ωB97M-V//ωB97X-D3(BJ) run on reaction ZnBr(g) → Zn(g) + Br(g) (remark: not checked against measurements) finished: dissociation energy at 0 K = 1.55 eV